Simulation summary

We ran r²SCAN on MgWPt$_6$ (P4/mmm, No. 123) and found that its first-neighbor distance r(Pt–Pt) is 2.74 Å, its nearest-neighbour W–Pt distance is 2.74 Å and its nearest-neighbour Mg–Pt distance is 2.79 Å.

When Hf$_4$ZnAl (C2/m, No. 12) is calculated with r²SCAN, the nearest-neighbour Hf–Zn distance is 2.88 Å and the nearest-neighbour Hf–Al distance is 2.93 Å.

When Cl6RbTl2U (R3) is calculated with r2SCAN+U, the nearest-neighbour U–Cl distance is 2.77 Å, the nearest-neighbour Tl–Cl distance is 3.17 Å and the nearest-neighbour Rb–Cl distance is 3.21 Å.

When SrY3Ir (P21/m) is calculated with r²SCAN, the nearest-neighbour Y–Ir distance is 2.85 Å and the nearest-neighbour Sr–Y distance is 3.67 Å.

When Sc$_3$NiGa$_3$Sn$_2$ (P-62m, No. 189) is calculated with r²SCAN, the nearest-neighbour Ni–Ga distance is 2.55 Å, the nearest-neighbour Sc–Ni distance is 2.61 Å and the nearest-neighbour Ga–Sn distance is 2.81 Å.

When VFe$_4$ (I4/m, No. 87) is calculated with r²SCAN, the first-neighbor distance r(Fe–Fe) is 2.48 Å and the nearest-neighbour V–Fe distance is 2.51 Å.

When Ca$_2$MgAl$_2$Si$_3$O$_{12}$ (P1, No. 1) is calculated with r²SCAN, the nearest-neighbour Si–O distance is 1.58 Å, the nearest-neighbour Al–O distance is 1.73 Å, the nearest-neighbour Mg–O distance is 2.02 Å and the nearest-neighbour Ca–O distance is 2.30 Å.

We ran r²SCAN on RaHfTeO6 (P-31c) and found that its nearest-neighbour Te–O distance is 1.94 Å, its nearest-neighbour Hf–O distance is 2.09 Å and its nearest-neighbour Ra–O distance is 2.80 Å.

We ran r2SCAN+rVV10 on Ca4BiAsI2 (P2/m) and found that its nearest-neighbour Ca–As distance is 2.92 Å, its nearest-neighbour Ca–Bi distance is 3.07 Å and its nearest-neighbour Ca–I distance is 3.36 Å.

We ran r2SCAN+rVV10 on Y$_6$InSe$_5$ (C2/m, No. 12) and found that its nearest-neighbour Y–Se distance is 2.89 Å and its nearest-neighbour Y–In distance is 2.93 Å.

When zirconium ditelluride (C2/m, No. 12) is calculated with r2SCAN+rVV10, the nearest-neighbour Zr–Te distance is 2.89 Å.

We ran r2SCAN+rVV10 on Rb5Te2I2 (Cmce) and found that its first-neighbor distance r(Te–Te) is 3.45 Å, its nearest-neighbour Rb–Te distance is 3.66 Å and its nearest-neighbour Rb–I distance is 3.69 Å.

When PdInSn (F-43m, No. 216) is calculated with r²SCAN, the nearest-neighbour Pd–In distance is 2.78 Å and the nearest-neighbour Pd–Sn distance is 2.78 Å.

When ZrTiV$_4$ (I-4m2, No. 119) is calculated with r²SCAN, the first-neighbor distance r(V–V) is 2.48 Å, the nearest-neighbour Ti–V distance is 2.83 Å and the nearest-neighbour Zr–V distance is 3.00 Å.

When TiRuRhIn (F-43m, No. 216) is calculated with r²SCAN, the nearest-neighbour Ru–In distance is 2.71 Å, the nearest-neighbour Ti–Rh distance is 2.71 Å and the nearest-neighbour Ti–Ru distance is 2.71 Å.

We ran r2SCAN+rVV10 on Ag$_3$OsBr$_8$ (C222, No. 21) and found that its nearest-neighbour Os–Br distance is 2.48 Å and its nearest-neighbour Ag–Br distance is 2.65 Å.

We ran r²SCAN on BaTa$_2$N$_4$ (Cc, No. 9) and found that its nearest-neighbour Ta–N distance is 1.91 Å and its nearest-neighbour Ba–N distance is 2.68 Å.

When Eu2SnS4 (Pbam) is calculated with r2SCAN+rVV10, the nearest-neighbour Sn–S distance is 2.54 Å and the nearest-neighbour Eu–S distance is 2.87 Å.

We ran r²SCAN on MgPd$_4$Zn (C2/m, No. 12) and found that its nearest-neighbour Pd–Zn distance is 2.59 Å and its nearest-neighbour Mg–Pd distance is 2.64 Å.

When Zr$_2$TiRu$_5$B$_2$ (P4/mbm, No. 127) is calculated with r²SCAN, the nearest-neighbour Ru–B distance is 2.21 Å, the nearest-neighbour Ti–Ru distance is 2.63 Å and the nearest-neighbour Zr–B distance is 2.67 Å.

When Rb$_3$CaV$_2$F$_9$ (P-3m1, No. 164) is calculated with r2SCAN+U, the nearest-neighbour V–F distance is 2.07 Å, the nearest-neighbour Ca–F distance is 2.22 Å and the nearest-neighbour Rb–F distance is 2.98 Å.

When Tl3RuBr7 (P1) is calculated with r2SCAN+rVV10, the nearest-neighbour Ru–Br distance is 2.42 Å and the nearest-neighbour Tl–Br distance is 3.19 Å.

We ran r²SCAN on Sr$_3$ScRu$_2$O$_9$ (P-3m1, No. 164) and found that its nearest-neighbour Ru–O distance is 1.92 Å, its nearest-neighbour Sc–O distance is 2.05 Å and its nearest-neighbour Sr–O distance is 2.80 Å.

We ran r2SCAN+U on Sr2YGaCr2O7 (Ima2) and found that its nearest-neighbour Ga–O distance is 1.83 Å, its nearest-neighbour Cr–O distance is 1.96 Å, its nearest-neighbour Y–O distance is 2.30 Å and its nearest-neighbour Sr–O distance is 2.46 Å.

We ran r2SCAN+rVV10 on PbInI$_3$ (R-3, No. 148) and found that its nearest-neighbour Pb–I distance is 3.21 Å and its nearest-neighbour In–I distance is 3.37 Å.

When YNiRuGe$_2$ (I-4m2, No. 119) is calculated with r²SCAN, the nearest-neighbour Ni–Ge distance is 2.40 Å, the nearest-neighbour Ru–Ge distance is 2.40 Å and the nearest-neighbour Y–Ge distance is 3.11 Å.

When TlBiCdF$_6$ (P-31c, No. 163) is calculated with r²SCAN, the nearest-neighbour Cd–F distance is 2.24 Å, the nearest-neighbour Bi–F distance is 2.27 Å and the nearest-neighbour Tl–F distance is 2.80 Å.

We ran r2SCAN+U on RbMnCl$_2$F (P4/mmm, No. 123) and found that its nearest-neighbour Mn–F distance is 2.06 Å, its nearest-neighbour Mn–Cl distance is 2.61 Å and its nearest-neighbour Rb–Cl distance is 3.32 Å.

When ScAgPo$_2$ (P-3m1, No. 164) is calculated with r2SCAN+rVV10, the nearest-neighbour Sc–Po distance is 3.03 Å and the nearest-neighbour Ag–Po distance is 3.06 Å.

When KBr$_7$ (Cmcm, No. 63) is calculated with r2SCAN+rVV10, the first-neighbor distance r(Br–Br) is 2.30 Å and the nearest-neighbour K–Br distance is 3.24 Å.

We ran r2SCAN+rVV10 on CsLuPo2 (R-3m) and found that its nearest-neighbour Lu–Po distance is 3.13 Å and its nearest-neighbour Cs–Po distance is 3.82 Å.

We ran r2SCAN+rVV10 on CsAsS$_2$ (C2/c, No. 15) and found that its nearest-neighbour As–S distance is 2.24 Å and its nearest-neighbour Cs–S distance is 3.49 Å.